Compound; Case; Method; Remark; Result
non-crystalline In–Ga–Zn oxide with [In]:[Ga]:[Zn] = 1:3:2; "O atom (bonded to 2 Ga and 2 Zn; 3.97 Å from the defect) at an O vacancy holding one H (charge +1; as H on metal; the missing O was bonded to 1 In, 1 Ga and 2 Zn; nearest metals Ga at 1.7 Å, Zn at 2.1 Å, Zn at 2.3 Å, In at 2.8 Å and Ga at 3.5 Å)"; HSE06 on r2SCAN geometries; "such values missed their lab check; a learned potential made the glass"; ¹⁷O quadrupolar coupling constant C_Q 1.32 MHz
amorphous In-Ga-Zn oxide (In:Ga:Zn = 4:2:3); "O atom (bonded to 2 In, 1 Ga and 1 Zn; 2.47 Å from the defect) at an O vacancy (charge 0; the missing O was bonded to 2 In and 2 Zn; nearest metals In at 2.1 Å, Zn at 2.1 Å, Zn at 2.6 Å, In at 3.2 Å and In at 3.5 Å)"; DFT (r2SCAN); "such values missed their lab check; a learned potential made the glass; it may ionize in a larger cell; includes a lasting rearrangement of the glass"; "¹⁷O quadrupolar coupling constant C_Q 2.34 MHz; EFG asymmetry parameter η 0.37"
amorphous InGaZnO4 (cooled at 270 K/ps); "O atom (bonded to 3 In and 1 Zn; 2.78 Å from the defect) at an O vacancy (charge 0; the missing O was bonded to 2 In and 2 Zn; nearest metals In at 1.4 Å, Zn at 2.0 Å, Zn at 2.0 Å, Zn at 3.3 Å and Ga at 3.3 Å)"; HSE06 on r2SCAN geometries; "such values missed their lab check; a learned potential made the glass; the structure isn't a minimum in HSE06; includes a lasting rearrangement of the glass"; ¹⁷O quadrupolar coupling constant C_Q -3.13 MHz
In-Zn-O in the amorphous phase (In:Zn at. ratio 1:2); "O atom (bonded to 2 In and 1 Zn; to 2 In and 2 Zn without the defect; 2.30 Å from the defect) at an O vacancy (charge +2; the missing O was bonded to 4 In; nearest metals In at 2.4 Å, In at 2.4 Å, In at 2.5 Å, In at 2.7 Å and Zn at 3.0 Å)"; DFT (r2SCAN); "such values missed their lab check; a learned potential made the glass; the structure isn't a minimum in HSE06"; "¹⁷O quadrupolar coupling constant C_Q 2.84 MHz; EFG asymmetry parameter η 0.21"
In-Zn-O in the amorphous phase (In:Zn at. ratio 1:5); O atom (bonded to 2 In and 2 Zn at 1.97 to 2.25 Å), quenched structure 2, no defects; HSE06 on r2SCAN geometries; "such values missed their lab check; a learned potential made the glass"; ¹⁷O quadrupolar coupling constant C_Q 1.65 MHz
non-crystalline In–Ga–Zn oxide with [In]:[Ga]:[Zn] = 1:4:1; "O atom (bonded to 4 Ga; 3.21 Å from the defect) at an O vacancy holding one H (charge -1; as H on metal; the missing O was bonded to 3 Ga; nearest metals Ga at 1.8 Å, Ga at 2.0 Å, Ga at 2.3 Å, In at 2.8 Å and Ga at 2.9 Å)"; DFT (r2SCAN); "such values missed their lab check; a learned potential made the glass; metals trap two of the electrons, and in HSE06 such forms are almost never as stable as charge +1; includes a lasting rearrangement of the glass"; "¹⁷O quadrupolar coupling constant C_Q -2.49 MHz; EFG asymmetry parameter η 0.55"
non-crystalline In–Ga–Zn oxide with [In]:[Ga]:[Zn] = 3:1:2; "O atom (neighbours Zn at 1.89 Å (which has 4 O), Zn at 1.91 Å (5 O), In at 2.10 Å (6 O); 3.59 Å from the defect) at an O vacancy holding one H (charge -1; as H on metal; the missing O was bonded to 3 In and 1 Zn; nearest metals In at 1.7 Å, In at 2.1 Å, In at 2.5 Å, In at 2.7 Å and Zn at 3.7 Å)"; DFT (r2SCAN); "such values missed their lab check; a learned potential made the glass; it may ionize in a larger cell; metals trap two of the electrons, and in HSE06 such forms are almost never as stable as charge +1"; "¹⁷O quadrupolar coupling constant C_Q 3.54 MHz; EFG asymmetry parameter η 0.51"
non-crystalline In–Ga–Zn oxide with [In]:[Ga]:[Zn] = 2:2:1; "O atom (bonded to 2 Ga and 1 Zn; 2.61 Å from the defect) at interstitial H (charge +1; as a hydroxyl; nearest metals Ga at 2.5 Å, In at 2.7 Å, Ga at 2.8 Å, Zn at 2.8 Å and In at 2.9 Å)"; HSE06 on r2SCAN geometries; "such values missed their lab check; a learned potential made the glass"; ¹⁷O quadrupolar coupling constant C_Q 5.76 MHz
non-crystalline In–Ga–Zn oxide with [In]:[Ga]:[Zn] = 1:1:2; "O atom (bonded to 2 Ga and 1 Zn; 2.49 Å from the defect) at an O vacancy holding one H (charge -1; as H on metal; the missing O was bonded to 2 Ga and 1 Zn; nearest metals In at 1.8 Å, Zn at 2.1 Å, Ga at 2.7 Å, In at 3.0 Å and Ga at 3.1 Å)"; DFT (r2SCAN); "such values missed their lab check; a learned potential made the glass; it may ionize in a larger cell; metals trap two of the electrons, and in HSE06 such forms are almost never as stable as charge +1"; "¹⁷O quadrupolar coupling constant C_Q 6.03 MHz; EFG asymmetry parameter η 0.84"
non-crystalline In–Ga–Zn oxide with [In]:[Ga]:[Zn] = 4:1:1; O atom (bonded to 2 In and 1 Zn at 2.05 to 2.12 Å), quenched structure 4, no defects; r2SCAN with semicore states; "such values missed their lab check; a learned potential made the glass"; ¹⁷O quadrupolar coupling constant C_Q 4.51 MHz
non-crystalline In–Ga–Zn oxide with [In]:[Ga]:[Zn] = 1:1:4; "O atom (bonded to 1 In, 1 Ga and 2 Zn; 3.19 Å from the defect) at an O vacancy holding one H (charge +1; as H on metal; the missing O was bonded to 1 Ga and 2 Zn; nearest metals Ga at 1.7 Å, Zn at 1.9 Å, Zn at 2.9 Å, Ga at 3.4 Å and Zn at 3.4 Å)"; HSE06 on r2SCAN geometries; "such values missed their lab check; a learned potential made the glass"; ¹⁷O quadrupolar coupling constant C_Q -3.00 MHz
non-crystalline In–Ga–Zn oxide with [In]:[Ga]:[Zn] = 2:1:3; "O atom (bonded to 2 In and 1 Ga; 3.92 Å from the defect) at interstitial H (charge -1; as a hydroxyl; nearest metals Zn at 2.4 Å, Ga at 2.5 Å, In at 2.7 Å, In at 2.7 Å and In at 2.7 Å)"; DFT (r2SCAN); "such values missed their lab check; a learned potential made the glass; metals trap two of the electrons, and in HSE06 such forms are almost never as stable as charge +1; includes a lasting rearrangement of the glass"; "¹⁷O quadrupolar coupling constant C_Q 4.68 MHz; EFG asymmetry parameter η 0.71"
In-Ga-O in the amorphous phase (In:Ga at. ratio 3:1); "O atom (bonded to 3 In and 1 Ga; 1.64 Å from the defect) at an O vacancy (charge +2; the missing O was bonded to 4 In and 1 Ga; nearest metals Ga at 2.2 Å, In at 2.2 Å, In at 2.4 Å, In at 2.5 Å and In at 2.6 Å)"; DFT (r2SCAN); "such values missed their lab check; a learned potential made the glass; includes a lasting rearrangement of the glass"; "¹⁷O quadrupolar coupling constant C_Q 2.36 MHz; EFG asymmetry parameter η 0.86"
amorphous-phase In2O3; "O atom (bonded to 4 In; 3.27 Å from the defect) at an O vacancy holding one H (charge +1; as H on metal; the missing O was bonded to 3 In; nearest metals In at 1.9 Å, In at 2.0 Å, In at 2.9 Å, In at 3.6 Å and In at 3.7 Å)"; DFT (r2SCAN); "such values missed their lab check; a learned potential made the glass; the sign means little, as η is near 1"; "¹⁷O quadrupolar coupling constant C_Q 1.86 MHz; EFG asymmetry parameter η 1"
Ga-Zn-O in the amorphous phase (Ga:Zn at. ratio 1:5); "O atom (bonded to 4 Zn; 3.08 Å from the defect) at interstitial H (charge +1; as a hydroxyl; nearest metals Zn at 2.4 Å, Zn at 2.5 Å, Zn at 2.5 Å, Zn at 2.6 Å and Zn at 2.6 Å)"; LAK on r2SCAN geometries; "such values missed their lab check; a learned potential made the glass"; ¹⁷O quadrupolar coupling constant C_Q 1.89 MHz
non-crystalline In–Ga–Zn oxide with [In]:[Ga]:[Zn] = 3:1:1; O atom (bonded to 1 In and 2 Ga at 1.83 to 2.16 Å), quenched structure 1, no defects; DFT (r2SCAN); "such values missed their lab check; a learned potential made the glass"; "¹⁷O quadrupolar coupling constant C_Q 5.22 MHz; EFG asymmetry parameter η 0.46"
non-crystalline In–Ga–Zn oxide with [In]:[Ga]:[Zn] = 5:1:3; "O atom (bonded to 3 In; to 3 In and 1 Zn without the defect; 3.09 Å from the defect) at interstitial H (charge -1; as H on metal; nearest metals Zn at 1.7 Å, In at 1.9 Å, In at 2.9 Å, Zn at 3.1 Å and In at 3.5 Å)"; HSE06 on r2SCAN geometries; "such values missed their lab check; a learned potential made the glass; usually not the lowest form at this charge; includes a lasting rearrangement of the glass"; ¹⁷O quadrupolar coupling constant C_Q 4.12 MHz
amorphous-phase Ga2O3; "O atom (bonded to 3 Ga; 2.62 Å from the defect) at interstitial H (charge +1; as a hydroxyl; nearest metals Ga at 2.2 Å, Ga at 2.3 Å, Ga at 2.6 Å, Ga at 2.9 Å and Ga at 2.9 Å)"; HSE06 on r2SCAN geometries; "such values missed their lab check; a learned potential made the glass; includes a lasting rearrangement of the glass"; ¹⁷O quadrupolar coupling constant C_Q 5.26 MHz
non-crystalline In–Ga–Zn oxide with [In]:[Ga]:[Zn] = 5:1:6; "O atom (bonded to 2 In and 2 Zn; 3.58 Å from the defect) at an O vacancy holding one H (charge +1; as H on metal; the missing O was bonded to 2 In and 2 Zn; nearest metals Zn at 1.9 Å, In at 2.0 Å, In at 2.2 Å, Zn at 2.4 Å and Zn at 3.0 Å)"; LAK on r2SCAN geometries; "such values missed their lab check; a learned potential made the glass"; ¹⁷O quadrupolar coupling constant C_Q 2.12 MHz
In-Ga-O in the amorphous phase (In:Ga at. ratio 1:1); "O atom (bonded to 1 In and 2 Ga; 3.46 Å from the defect) at an O vacancy holding one H (charge -1; as H on metal; the missing O was bonded to 3 In and 1 Ga; nearest metals Ga at 1.7 Å, In at 1.8 Å, In at 2.5 Å, Ga at 3.6 Å and Ga at 3.7 Å)"; HSE06 on r2SCAN geometries; "such values missed their lab check; a learned potential made the glass; metals trap two of the electrons, and in HSE06 such forms are almost never as stable as charge +1"; ¹⁷O quadrupolar coupling constant C_Q 4.91 MHz
In-Ga-O in the amorphous phase (In:Ga at. ratio 1:5); "O atom (bonded to 3 Ga; 3.05 Å from the defect) (the lower in coupling of 2 such) at an O vacancy (charge 0; the missing O was bonded to 3 Ga; nearest metals Ga at 1.5 Å, Ga at 1.6 Å, Ga at 2.3 Å, In at 3.1 Å and Ga at 3.4 Å)"; HSE06 on r2SCAN geometries; "such values missed their lab check; a learned potential made the glass"; ¹⁷O quadrupolar coupling constant C_Q 4.97 MHz
amorphous In-Ga-Zn oxide (In:Ga:Zn = 2:1:1); O atom (bonded to 3 In at 2.04 to 2.06 Å), defect-free, quenched sample 4; HSE06 on r2SCAN geometries; "such values missed their lab check; a learned potential made the glass"; ¹⁷O quadrupolar coupling constant C_Q 5.15 MHz
In-Zn-O in the amorphous phase (In:Zn at. ratio 2:1); "O atom (bonded to 1 In and 2 Zn; 3.51 Å from the defect) at an O vacancy (charge 0; the missing O was bonded to 2 In and 2 Zn; nearest metals In at 1.7 Å, Zn at 2.2 Å, In at 2.4 Å, Zn at 2.6 Å and Zn at 3.3 Å)"; LAK on r2SCAN geometries; "such values missed their lab check; a learned potential made the glass"; ¹⁷O quadrupolar coupling constant C_Q 4.72 MHz